DFT results

Ba$_2$MgReN$_4$ (space group P2$_1$/m) was studied in DFT (r2SCAN), where its states at the Fermi level per eV per atom of its element (Ba 5d) equals 0.55, its states at the Fermi level per eV per atom of its element (Re 5d) equals 1.17 and its states at the Fermi level per eV per atom of its element (N 2p) equals 0.22.
Within DFT (r2SCAN), Na$_2$PaPuS$_4$ (space group P2/m) is found to have a states at the Fermi level per eV per atom of its element (Pa 6d) of 0.32, a states at the Fermi level per eV per atom of its element (Pa 5f) of 0.77, a states at the Fermi level per eV per atom of its element (Pu 6d) of 0.16, a states at the Fermi level per eV per atom of its element (Pu 5f) of 1.10 and a states at the Fermi level per eV per atom of its element (S 3p) of 0.036.
Sr$_3$Pd$_3$Sb (space group Cmcm) was studied in DFT (r2SCAN), where its states at the Fermi level per eV per atom of its element (Sr 4d) equals 0.60, its states at the Fermi level per eV per atom of its element (Pd 4d) equals 0.26, its states at the Fermi level per eV per atom of its element (Sb 5s) equals 0.042 and its states at the Fermi level per eV per atom of its element (Sb 5p) equals 0.60.
Pr$_3$Rh$_4$Pb$_{13}$ (space group Pm$\bar{3}$n) was studied in DFT (r2SCAN), where its states at the Fermi level per eV per atom of its element (Pr 5d) equals 0.40, its states at the Fermi level per eV per atom of its element (Rh 4d) equals 0.40, its states at the Fermi level per eV per atom of its element (Pb 6s) equals 0.062 and its states at the Fermi level per eV per atom of its element (Pb 6p) equals 0.25.
CaLaSn (space group P4/nmm) was studied in DFT (r2SCAN), where its states at the Fermi level per eV per atom of its element (Ca 3d) equals 0.22, its states at the Fermi level per eV per atom of its element (La 5d) equals 0.59, its states at the Fermi level per eV per atom of its element (La 4f) equals 0.055, its states at the Fermi level per eV per atom of its element (Sn 5s) equals 0.004 and its states at the Fermi level per eV per atom of its element (Sn 5p) equals 0.22.
Sc$_2$HfFe$_9$ (space group R$\bar{3}$m) was studied in DFT (r2SCAN), where its states at the Fermi level per eV per atom of its element (Sc 3d) equals 0.33, its states at the Fermi level per eV per atom of its element (Hf 5d) equals 0.38 and its states at the Fermi level per eV per atom of its element (Fe 3d) equals 0.44.
Sc$_3$Ir$_2$Pd (space group P4/mmm) was studied in DFT (r2SCAN), where its states at the Fermi level per eV per atom of its element (Sc 3d) equals 0.28, its states at the Fermi level per eV per atom of its element (Ir 5d) equals 0.20 and its states at the Fermi level per eV per atom of its element (Pd 4d) equals 0.17.
TaNb$_5$Rh$_2$ (space group P$\bar{4}$m2) was studied in DFT (r2SCAN), where its states at the Fermi level per eV per atom of its element (Ta 5d) equals 0.40, its states at the Fermi level per eV per atom of its element (Nb 4d) equals 0.53 and its states at the Fermi level per eV per atom of its element (Rh 4d) equals 0.37.
Within DFT (r2SCAN), La2Ni3RhGe4 (space group P-4m2) is found to have a states at the Fermi level per eV per atom of its element (La 5d) of 0.63, a states at the Fermi level per eV per atom of its element (La 4f) of 0.074, a states at the Fermi level per eV per atom of its element (Ni 3d) of 0.48, a states at the Fermi level per eV per atom of its element (Rh 4d) of 0.67, a states at the Fermi level per eV per atom of its element (Ge 4s) of 0.036 and a states at the Fermi level per eV per atom of its element (Ge 4p) of 0.34.
Sr$_4$Pd$_4$Si (space group P4$_2$/n) was studied in DFT (r2SCAN), where its states at the Fermi level per eV per atom of its element (Sr 4d) equals 0.42, its states at the Fermi level per eV per atom of its element (Pd 4d) equals 0.15 and its states at the Fermi level per eV per atom of its element (Si 3p) equals 0.62.
Within DFT (r2SCAN), BaNi$_2$Cu$_3$ (space group Cmcm) is found to have a states at the Fermi level per eV per atom of its element (Ba 5d) of 0.53, a states at the Fermi level per eV per atom of its element (Ni 3d) of 1.11 and a states at the Fermi level per eV per atom of its element (Cu 3d) of 0.19.
Within DFT (r2SCAN), Mg$_5$AgAu$_4$ (space group P4/mmm) is found to have a states at the Fermi level per eV per atom of its element (Ag 4d) of 0.027 and a states at the Fermi level per eV per atom of its element (Au 5d) of 0.046.